First-principles data

DFT-r2SCAN predicts that Fe4 Hf1 Sn1 (F-43m) has a plasma frequency of 2.47 eV, an rms Fermi velocity ⟨v_F²⟩^(1/2) of 1.71 ×10⁵ m/s, a figure of merit ρ_0λ of 16.4 ×10⁻¹⁶ Ω m² and a spin polarization of the current of 25 %.